monoclinic HfO2 [P21/c], C on O's site next to Si on Hf's site, charge -1, spin 1/2, on the O site with 4 Hf at a mean 2.20 Å, about C1 symmetry, nucleus: Hf with 6 O at 2.03 to 2.26 Å and 1 C at 2.38 Å, 2.38 Å from the atom with the most spin / r2SCAN on HSE06 geometries (remark: this charge is never the stable one; the isotropic part lacks core polarization) / A_iso(¹⁷⁷Hf) 81.9 MHz / ¹⁷⁷Hf dipolar HFC A_dip (A∥ = A_iso + 2A_dip) 9.77 MHz